Simulation summary

compound	space group	case	theory	remark	result
unsupported 5-cation-layer ZrO2 (110) slab cleaved from the monoclinic P21/c phase	-	uncovered surfaces	r2SCAN+rVV10	not checked against measurements; the k-mesh can miss a band edge	ionization energy (IE) on the side with the higher vacuum energy 5.65 eV; E_vac − E_VBM at the surface with the lower E_vac 5.62 eV; χ (face with higher E_vac) 1.85 eV; electron affinity χ at the face with the lower vacuum level 1.82 eV; calculated VBM–CBM gap (counting any surface states) 3.80 eV
imidazole adsorbed on amorphous Si3N4 with 4.3 NH2 and 4.3 NH per nm²	-	coverage 0.86 per nm², intact	r2SCAN+rVV10	not checked against measurements; one small patch, and a learned potential made the glass; the surface is metastable, as it has a lower form	E_slab+ads − E_slab − E_ads,free -0.96 eV
reaction Ru(C6H6)(chd)* → Ru(cyclo[CH2CHCHCHCHCH])(C6H6)* + H* on Ru/Si-terminated CsCl-type RuSi(110)	-	chd: 1,3-cyclohexadiene	r2SCAN+rVV10//rev-vdW-DF2	this method puts whole depositions too far uphill	ΔEr (each adsorbed species calculated separately) -0.67 eV
amorphous Al2O3 film surface with an areal OH density of 7.2/nm²	-	iodoethane adsorbed, surface cell area 1.11 nm²	rev-vdW-DF2//r2SCAN+rVV10	not checked against measurements; one patch of a glass that a learned potential made; the slab has a lower form	molecular adsorption energy (negative if bound) -0.60 eV
adlayer of OH on the Si-terminated (111) surface of CoSi2	-	supercell area of 1.12 nm²	optB88-vdW//rev-vdW-DF2	not checked against measurements; the surface itself rearranges; lies above a mixture of thinner and denser layers in rev-vdW-DF2; the thin slab's top layer has slid	mean formation energy per adsorbate at 5.4 per nm², against H2O(g) and H2(g) -0.96 eV; mean formation energy per adsorbate at 8.1 per nm², against H2O(g) and H2(g) -1.08 eV; mean formation energy per adsorbate at 9.9 per nm², against H2O(g) and H2(g) -1.03 eV
ZnGaInO4	P2/m	Au_Ga, chemically ordered cations, lowest-energy relaxed structure in each charge state	r2SCAN	not checked against measurements	trap level Et − Ev (0/−) 1.66 eV; pressure coefficient of ε(0/-1) − EV 9 meV/GPa; pressure coefficient of EC − ε(0/-1) 11 meV/GPa
Si-doped monoclinic Hf0.5Zr0.5O2 (P21/c) with 6.25% of cation sites substituted	-	Hf15Zr15Si2O64 SQS supercell, one configuration, matched to the polar phase's (001) plane at +3% biaxial strain, own lowest-energy orientation	r2SCAN+rVV10	-	effective coordination number of O 3.0; mean O bond length 2.079 angstrom
α-quartz SiO2(0001) with 9.7 geminal silanols per nm²	-	ordered monolayer of the silanetriol C11H26O3Si (O-H* + R-Si(OH)3 → O-Si(OH)2R* + H2O, R = undecyl), 4.87 molecules per nm², 1 per cell	rev-vdW-DF2	this kind of calculation missed its lab check; the silanes aren't cross-linked; includes a rearrangement of the surface	monolayer height, measured from the uncoated surface's highest atom to the molecules' highest atom with H omitted 13.6 angstrom
wurtzite GaN	P63mc	Mn_Ga, charge +2, spin 1, about C3v symmetry, nucleus: Ga with 4 N at 1.92 to 2.05 Å, 3.21 Å from the atom with the most spin, mean of 9 alike	HSE06	-	⁶⁹Ga quadrupole coupling constant 30.7 MHz; quadrupolar asymmetry parameter ηQ 0.08; spin density integrated over the atom's Voronoi cell 0.008 electrons; PAW-sphere s spin population of the atom 0.003 electrons; atomic p spin population ρp (PAW sphere) 0.006 electrons
the hcp Ru(0001) / 3 atomic planes of Ta-terminated rock-salt TaN(111) / hcp Ru(0001) junction	-	listed from the bottom up, matched at 4:3:4 surface cells, strained by up to 0.3%, each crystal's close-packed rows turned from the last one's by 30° then 30°	PBEsol + Landauer transport	the same calculation in r2SCAN missed its lab check on sharp joins of pure metals; an idealized interface	RA product 0.889 fΩ m²; average electron reflection coefficient 59.6 %; area-normalized Landauer conductance 0.6702 ×10¹⁵ S/m²
a-In–Ga–Zn–O with cation ratio In:Ga:Zn = 1:1:2	-	interstitial H (charge 0; as H on metal; nearest metals Zn at 1.7 Å, In at 1.8 Å, Zn at 2.7 Å, Ga at 3.3 Å and In at 3.4 Å)	HSE06 on r2SCAN geometries	not checked against measurements; a learned potential made the glass; the structure isn't a minimum in HSE06; this form is never the stable one in HSE06	root-mean-square width of the entire electron spin resonance spectrum arising from indium, gallium and hydrogen hyperfine interactions 32.7 mT; square root of the second central moment of the full EPR spectrum due to In, Ga and H hyperfine interactions without the nucleus contributing most 20.5 mT; spin-density participation ratio normalised to a cell of about 160 atoms 0.050
ZB GaAs	-	Cu_Ga, charge -2, atom: As with 1 Cu at 2.36 Å and 3 Ga at 2.42 Å, 2.4 Å from the defect	r2SCAN	-	ground-state q_Bader(As) -0.59 e; defect-induced change in the Bader charge on arsenic 0.08 e
Mo(110)-(2×1) with 0.5 ML of O in threefold hollow sites	-	surface O atom (bonded to 3 Mo, and to Hf of the adsorbate; 0.1 Å above the adsorbate-free surface's top heavy atom; one of 2 alike) beside intact adsorbed Hf(OMe)4, surface concentration Γ = 0.89 nm⁻²	r2SCAN ΔSCF on r2SCAN+rVV10 geometries	its lab check passed, but had no case like this	O 1s BE (vs. EF, one-point calibration to experiment) 530.60 eV
AlN(0001), with NH2 on three in four of the top Al atoms and NH3 on the rest	-	reaction N-H* + MoCp2H2 → N-MoH2(C5H5)* + CpH (MoCp2H2 = bis(cyclopentadienyl)dihydridomolybdenum), 1.00 nm² cell, gas at 10 Pa	transition-state theory on HSE06-D3(BJ)//r2SCAN+rVV10	r2SCAN+rVV10 missed its lab check on sticking probabilities; other bonds change too; the polar slab has an unscreened field	base-10 logarithm of the per-site net rate in s⁻¹ at 150 °C, assuming no competing reactions -33.4; base-10 logarithm of the per-site net rate in s⁻¹ at 250 °C, assuming no competing reactions -27.1; base-10 logarithm of the per-site net rate in s⁻¹ at 350 °C, assuming no competing reactions -22.8; base-10 logarithm of the per-site net rate in s⁻¹ at 450 °C, assuming no competing reactions -19.7
diamond cubic Si	Fd-3m	Sb on Si's site next to interstitial N, charge 0, Cs symmetry, local vibrational mode: the 2nd highest of 3	r2SCAN	-	harmonic vibrational frequency 666 cm-1; harmonic vibrational frequency (64-site supercell, single k-point) 679 cm-1; harmonic wavenumber after ¹⁴N → ¹⁵N isotopic substitution at the defect N atom 653 cm-1; harmonic frequency with one ²⁸Si atom 1.74 Å from the defect's N replaced by ³⁰Si 660 cm-1
the gas-phase dissociative electron attachment e⁻ + AsCl2(SH) → AsCl2 + SH⁻	-	-	r2SCAN-D4//ωB97X-D3(BJ)	not checked against measurements	thermochemical threshold at 0 K 0.24 eV
amorphous ternary oxide containing indium and zinc in a mole ratio of 5 to 1	-	In atom (bonded to 6 O; 3.69 Å from the defect) at interstitial H (charge -1; as H on metal; nearest metals In at 2.0 Å, In at 2.0 Å, In at 2.7 Å, In at 3.1 Å and In at 3.2 Å)	r2SCAN	such values missed their lab check, which had only other elements; a learned potential made the glass; usually not the lowest form at this charge; includes a lasting rearrangement of the glass; the sign means little, as η is near 1	¹¹⁵In NQCC (C_Q) -120 MHz; ηQ 0.93
cubic diamond (C)	-	Al_i, q = -1	r2SCAN	-	minimum aluminum–carbon separation r_min 1.77 angstrom; k_stretch(Al–C) for the nearest C 26.6 eV/Å²; Al–C distance (2nd to 3rd nearest C atoms) 1.86 angstrom; Al–C stretching force constant for the 2nd to 3rd nearest C atoms 16.4 eV/Å²; separation between aluminum and its 4th closest neighboring carbon atom 1.89 angstrom; k_stretch(Al–C) for the 4th nearest C 13.7 eV/Å²
(001) face of bare monoclinic WO3	-	ordered monolayer of the thiol C12H26S (R-SH → RS* + H*, R = dodecyl, H* on a surface anion)	r2SCAN+rVV10 on rev-vdW-DF2 geometries	this kind of calculation missed its lab check; at one density or more, protons moved, so the layer isn't quite the equation's product	packing density with the lower energy per molecule (1.84 vs. 3.69) 3.69 molecules/nm²
amorphous Ta2O5 with 4.7 OH per nm²	-	tricarbonyl(trimethylenemethane)ruthenium adsorbed on a full inhibitor layer of (dimethylamino)trimethylsilane (bound by SiMe3(NMe2) + H* → SiC3H9* + C2H7N; 3.9 per nm²), less one molecule per cell,, 1.27 nm² cell	r2SCAN+rVV10	one patch of a glass that a learned potential made; the slab has a lower form	closest H···H contact between the adsorbed molecule and the inhibitor layer 2.26 angstrom; height of the precursor Ru atom above the topmost heavy atom of the undisturbed layer 2.4 angstrom; net Bader charge on the adsorbed molecule -0.01 e
fragmentation of surface-bound SiN into adsorbed N and Si atoms on the Si-terminated (011) facet of PtSi (Miller indices for b < a < c)	-	-	RPBE//rev-vdW-DF2	the surface itself rearranges	Ea from the adsorbed reactant 1.47 eV
rutile TiO2	-	(110) film at +0.5% biaxial strain, space group Imma, the ideal rutile cell's axes a ≤ b, single domain at 0 K and fixed strain	LDA	the same calculation in r2SCAN+rVV10 missed its lab check; its symmetry isn't settled; undoped rutile TiO2 comes out much too soft	secant permittivity along the film normal between ±1 MV/cm 149; induced polarization along the film normal at E = 1 MV/cm 13.13 μC/cm2; out-of-plane energy storage density at 1 MV/cm 6.13 J/cm³
clean W(110)	-	reaction Si2Cl6 → Si(SiCl3)Cl2* + Cl* at a full inhibitor layer of (dimethylamino)trimethylsilane (bound by SiMe3(NMe2) → SiC5H14N* + ½ H2; 2.0 per nm²), less one molecule per cell,, A = 1.48 nm², P = 10 Pa	transition-state theory on rev-vdW-DF2//r2SCAN+rVV10	not checked against measurements; an unconfirmed saddle; its electronic state is in doubt; other bonds change too; with estimated vibrations	base-10 logarithm of the per-site net rate in s⁻¹ at 250 °C, assuming no competing reactions 4.1; base-10 logarithm of the per-site net rate in s⁻¹ at 400 °C, assuming no competing reactions 4.1; base-10 logarithm of the per-site net rate in s⁻¹ at 550 °C, assuming no competing reactions 4.0
the reaction CH3CH* → CH2CH* + H* on N-terminated ε-TaN(10-11)	-	-	rev-vdW-DF2	not checked against measurements	ΔEr (each adsorbed species calculated separately) -0.71 eV